Simulation summary

Within r²SCAN, vacancy-mediated Y diffusion in hexagonal niobium disilicide in P6222 (on Nb's site, paired with a vacancy of Nb, rich limits set by the pure elements or spontaneous vacancies, ignoring other compounds) (remark: this method missed its lab check; an upper bound; diffusion in real samples may be far faster) is found to have a Nb-rich activation energy for diffusion via equilibrium vacancies of 8.43 eV and a Si-rich activation energy for diffusion via equilibrium vacancies of 6.83 eV.